- tetragonal HfSnSi2O8 in I-4m2: SevenNet-l3i5+D3(BJ) (machine-learned potential) G_VRH 94.65 GPa, Hill Young's modulus EH 247.2 GPa, second-order elastic constant C11 395.4 GPa, second-order elastic constant C12 65.42 GPa, second-order elastic constant C13 143.8 GPa, second-order elastic constant C33 426.9 GPa
- trigonal CdZn2S3 in P3m1: MACE-MPA-0 (machine-learned potential) G_VRH 22.94 GPa, Hill Young's modulus EH 61.18 GPa, second-order elastic constant C11 97.83 GPa, second-order elastic constant C12 41.97 GPa, second-order elastic constant C13 38.07 GPa, second-order elastic constant C33 120.8 GPa
- tetragonal LaSc4Ga5 in P4/mmm: PET-OMAD-S (machine-learned potential) G_VRH 31.35 GPa, Hill Young's modulus EH 82.61 GPa, second-order elastic constant C11 86.25 GPa, second-order elastic constant C12 66.50 GPa, second-order elastic constant C13 70.34 GPa, second-order elastic constant C33 94.33 GPa
- rhombohedral Cr4Mo in R-3m: PET-OMat-S (machine-learned potential) G_VRH 106.9 GPa, Hill Young's modulus EH 274.6 GPa, second-order elastic constant C11 347.8 GPa, second-order elastic constant C12 136.4 GPa, second-order elastic constant C13 153.7 GPa, second-order elastic constant C33 328.9 GPa
- trigonal Ba2CaSe3 in P-3m1, on the lattice of Ba2CaS3: r2SCAN meta-GGA G_VRH 30.23 GPa, Hill Young's modulus EH 78.67 GPa, second-order elastic constant C11 101.3 GPa, second-order elastic constant C12 38.67 GPa, second-order elastic constant C13 55.09 GPa
- CuHg2GaSe3S in Cm: PET-OMat-S (machine-learned potential) G_VRH 19.93 GPa, Hill Young's modulus EH 52.95 GPa, ν_VRH 0.328, longitudinal sound speed in the polycrystalline material 3.453 km/s, speed of sound (shear waves, polycrystal) 1.745 km/s, ΘD (elastic) 197.9 K
- tetragonal Au3BiTe4 in I4/mmm: PET-MAD-S 1.6 (machine-learned potential) G_VRH 25.59 GPa, Hill Young's modulus EH 67.54 GPa, second-order elastic constant C11 111.9 GPa, second-order elastic constant C12 33.33 GPa, second-order elastic constant C13 34.16 GPa, second-order elastic constant C33 135.9 GPa
- orthorhombic Sr2LiAgP2 in Pmm2: PET-MAD-S 1.6 (machine-learned potential) G_VRH 32.04 GPa, Hill Young's modulus EH 79.46 GPa, ν_VRH 0.240, longitudinal sound speed in the polycrystalline material 4.707 km/s, speed of sound (shear waves, polycrystal) 2.753 km/s, ΘD (elastic) 319.4 K
- Fe3CoPt4 in P4/mmm: SevenNet-l3i5 (machine-learned potential) G_VRH 75.96 GPa, Hill Young's modulus EH 205.8 GPa, second-order elastic constant C11 351.9 GPa, second-order elastic constant C12 146.1 GPa, second-order elastic constant C13 198.6 GPa, second-order elastic constant C33 341.6 GPa
- orthorhombic Fe2PtNi9 in Cmmm: MACE-MPA-0 (machine-learned potential) G_VRH 92.64 GPa, Hill Young's modulus EH 242.4 GPa, ν_VRH 0.308, longitudinal sound speed in the polycrystalline material 5.774 km/s, speed of sound (shear waves, polycrystal) 3.040 km/s, ΘD (elastic) 448.0 K
- monoclinic Tl2TeS4 in C2/m: rev-vdW-DF2 G_VRH 10.11 GPa, Hill Young's modulus EH 25.95 GPa, ν_VRH 0.284
- monoclinic AlTa2W8 in C2/m: PET-MAD-S 1.6 (machine-learned potential) G_VRH 97.42 GPa, Hill Young's modulus EH 252.6 GPa, ν_VRH 0.296, longitudinal sound speed in the polycrystalline material 4.404 km/s, speed of sound (shear waves, polycrystal) 2.369 km/s, ΘD (elastic) 311.4 K
- trigonal NbCrMo2C2N2 in P-3m1: MACE-MPA-0 (machine-learned potential) G_VRH 154.9 GPa, Hill Young's modulus EH 409.2 GPa, second-order elastic constant C11 568.8 GPa, second-order elastic constant C12 245.8 GPa, second-order elastic constant C13 269.1 GPa, second-order elastic constant C33 756.5 GPa
- orthorhombic Ni5RuAl6 in Cmmm: PET-OMat-S (machine-learned potential) G_VRH 58.42 GPa, Hill Young's modulus EH 156.7 GPa, ν_VRH 0.341, longitudinal sound speed in the polycrystalline material 6.220 km/s, speed of sound (shear waves, polycrystal) 3.056 km/s, ΘD (elastic) 442.5 K
- tetragonal MnPd3PtNi3 in P-4m2: PET-OMat-S (machine-learned potential) G_VRH 62.52 GPa, Hill Young's modulus EH 166.8 GPa, second-order elastic constant C11 217.5 GPa, second-order elastic constant C12 154.3 GPa, second-order elastic constant C13 138.4 GPa, second-order elastic constant C33 213.2 GPa
- trigonal La6Co2Pd in P-31c: MACE-MPA-0 (machine-learned potential) G_VRH 8.53 GPa, Hill Young's modulus EH 22.98 GPa, highest Γ-point phonon frequency of the simulation cell 141.3 cm^-1, energy per atom referenced to the P-31m-ordered phase with 67% unlike pairs -2.898 meV/atom, ν_VRH 0.348, longitudinal sound speed in the polycrystalline material 2.493 km/s
- tetragonal Rb5RhTeO2 in P4/mmm: DFT (PBEsol) G_VRH 10.30 GPa, Hill Young's modulus EH 26.63 GPa, second-order elastic constant C11 38.38 GPa, second-order elastic constant C12 7.96 GPa, second-order elastic constant C13 12.85 GPa, second-order elastic constant C33 51.53 GPa
- trigonal In4Ga2P3As3 in P3m1: PET-OMAD-S (machine-learned potential) G_VRH 29.54 GPa, Hill Young's modulus EH 76.37 GPa, second-order elastic constant C11 106.0 GPa, second-order elastic constant C12 41.56 GPa, second-order elastic constant C13 34.67 GPa, second-order elastic constant C33 119.5 GPa
- Hf3Mo4N7 in C2/m: MACE-MPA-0 (machine-learned potential) G_VRH 95.29 GPa, Hill Young's modulus EH 257.2 GPa, ν_VRH 0.349, longitudinal sound speed in the polycrystalline material 6.169 km/s, speed of sound (shear waves, polycrystal) 2.968 km/s, ΘD (elastic) 444.6 K
- orthorhombic MoRuSi in Pnma: PET-OMat-S (machine-learned potential) G_VRH 97.10 GPa, Hill Young's modulus EH 257.4 GPa, ν_VRH 0.325, longitudinal sound speed in the polycrystalline material 6.522 km/s, speed of sound (shear waves, polycrystal) 3.318 km/s, ΘD (elastic) 457.9 K
- Cr3Al2Ga2 in Cmmm: PET-OMat-S (machine-learned potential) G_VRH 59.43 GPa, Hill Young's modulus EH 155.9 GPa, ν_VRH 0.312, longitudinal sound speed in the polycrystalline material 6.114 km/s, speed of sound (shear waves, polycrystal) 3.197 km/s, ΘD (elastic) 439.1 K
- rhombohedral NiCu3Al3 in R3m: MACE-MPA-0 (machine-learned potential) G_VRH 43.51 GPa, Hill Young's modulus EH 116.2 GPa, second-order elastic constant C11 162.1 GPa, second-order elastic constant C12 91.71 GPa, second-order elastic constant C13 83.96 GPa, second-order elastic constant C33 224.4 GPa
- cubic barium titanium oxide in Pm-3m: r2SCAN meta-GGA G_VRH 118.9 GPa, Hill Young's modulus EH 292.7 GPa, second-order elastic constant C11 315.4 GPa, second-order elastic constant C12 113.7 GPa, second-order elastic constant C44 132.8 GPa [experimental value: Young's modulus = 120 GPa (cubic, ceramic, above Tc), C11 = 214 GPa (cubic), C12 = 140 GPa (cubic), C44 = 108 GPa (cubic, single crystal, paraelectric phase); BaTiO3 (P4mm): shear modulus = 37 GPa (298 K)]
- tetragonal FeCo2InN in P4/mmm: PET-OMat-S (machine-learned potential) G_VRH 87.19 GPa, Hill Young's modulus EH 217.4 GPa, second-order elastic constant C11 276.3 GPa, second-order elastic constant C12 88.79 GPa, second-order elastic constant C13 77.11 GPa, second-order elastic constant C33 250.1 GPa
- hexagonal ordered GaTe0.5Se0.5 in P-6m2: MACE-MPA-0+D3(BJ) (machine-learned potential) G_VRH 19.28 GPa, Hill Young's modulus EH 48.22 GPa, highest Γ-point phonon frequency of the simulation cell 274.5 cm^-1, configurational energy (P63mc ordering taken as zero) 4.879 meV/atom, ν_VRH 0.251
- cubic Cs2ThI6 in Fm-3m: r2SCAN meta-GGA G_VRH 4.83 GPa, Hill Young's modulus EH 12.36 GPa, second-order elastic constant C11 14.07 GPa, second-order elastic constant C12 6.91 GPa, second-order elastic constant C44 5.91 GPa
- cubic helium (He) in Fm-3m, at 4 GPa: rVV10 G_VRH 6.51 GPa, Hill Young's modulus EH 17.44 GPa, second-order elastic constant C11 22.27 GPa, second-order elastic constant C12 15.83 GPa, second-order elastic constant C44 10.40 GPa
- orthorhombic Sr2SnBi2 in Immm: PET-OMAD-S (machine-learned potential) G_VRH 18.73 GPa, Hill Young's modulus EH 47.69 GPa, ν_VRH 0.273, longitudinal sound speed in the polycrystalline material 2.920 km/s, speed of sound (shear waves, polycrystal) 1.631 km/s, ΘD (elastic) 167.5 K
- rhombohedral Cs3MoO3F3 in R3: PET-MAD-S 1.6+D3(BJ) (machine-learned potential) G_VRH 9.19 GPa, Hill Young's modulus EH 25.32 GPa, second-order elastic constant C11 46.79 GPa, second-order elastic constant C12 30.74 GPa, second-order elastic constant C13 27.95 GPa, second-order elastic constant C33 43.42 GPa
- cubic germanium monoselenide, at 2 GPa: r2SCAN+rVV10 G_VRH 54.31 GPa, Hill Young's modulus EH 130.7 GPa, second-order elastic constant C11 206.4 GPa, second-order elastic constant C12 7.02 GPa, second-order elastic constant C44 35.28 GPa, ν_VRH 0.203
- In3GaP3Bi in Cm: PET-OMAD-S (machine-learned potential) G_VRH 22.58 GPa, Hill Young's modulus EH 59.59 GPa, ν_VRH 0.319, longitudinal sound speed in the polycrystalline material 3.894 km/s, speed of sound (shear waves, polycrystal) 2.006 km/s, ΘD (elastic) 224.3 K
- Sc2Ni3Cu3 in R32: MACE-MPA-0 (machine-learned potential) G_VRH 27.12 GPa, Hill Young's modulus EH 75.61 GPa, second-order elastic constant C11 158.5 GPa, second-order elastic constant C12 94.83 GPa, second-order elastic constant C13 93.23 GPa, second-order elastic constant C33 195.5 GPa